Calculated properties

Compound, Symmetry, System, Theory, Result, measured
ZrHfN2F2, "P-4m2, #115", -, PET-MAD-S 1.6 (machine-learned potential), bulk modulus 223 GPa, -
wurtzite aluminum nitride, -, under uniaxial strain of -1.5% in the [11-20] direction, HSE06@PBE, calculated energy gap 5.50 eV, unstrained AlN (P63mc): band gap 6.02 eV